AlCl3 adsorbed on fluorinated MgO(111), with 13.1 bridging F per nm², coverage 1.09 per nm², intact / r²SCAN+rVV10 / net Bader charge on the adsorbate: 0.05 e / vacuum level shift on adsorption: 1.16 eV
SiCl2F adsorbed on Si-terminated tetragonal MoSi2(112) / rev-vdW-DF2 / net Bader charge on the adsorbate: -0.31 e / work function change on adsorption (one adsorbate per 1.24 nm²): 0.49 eV / highest harmonic wavenumber of the adsorbate: 847 cm-1